| Formula | Symmetry | Case | Functional | Remark | Result |
|---|---|---|---|---|---|
| inverse Heusler Mn₂FeGa(110) slab | F4̄3m, #216 | t_film = 6.0 Å | PBEsol | doubtful: the cells may be in different spin or electronic states, so their differences needn't come from the stated change | net magnetic moment μ 0.66 μ_B/atom |
| Re₂SSeTe₂ | - | 2D sheet | HISS | doubtful: the cell isn't fully relaxed | calculated widest gap in the density of states around E_F 1.903 eV; calculated occupied-unoccupied gap 1.903 eV |